Simulation summary

monoclinic Na3Pb2TaSe6 (space group C2/m); r2SCAN+rVV10; computed minimum direct band gap with spin-orbit coupling: 0.82 eV
orthorhombic CaCuSn4 (space group Cmcm); DFT (r2SCAN); real part of the dielectric constant at a wavelength of 633 nm: -14; imaginary part of the relative permittivity at 633 nm: 28
Sc3Ti2TaN6 (space group C2/m); DFT (r2SCAN) (remark: metallic, and in good metals electrons carry most of the heat); bulk-to-shear modulus ratio: 1.39; longitudinal wave velocity: 8.85 km/s; transverse speed of sound: 5.36 km/s; average sound speed v_avg: 5.93 km/s; characteristic Debye temperature Θ: 806 K; amorphous limit of the lattice thermal conductivity: 2.3 W m⁻¹ K⁻¹
monoclinic Y6BSe3S2 (space group C2/m); DFT (r2SCAN); ħω_p (intraband, unscreened): 4.02 eV; minimum principal-axis bare plasma energy ħω_p,min: 3.40 eV; lowest plasmon excitation energy: 17.00 eV; total solar absorptance of an opaque surface: 59 %; T_lum (film thickness 10 nm): 63 %; width of the energy range where the principal components of Re ε differ in sign: 0.00 eV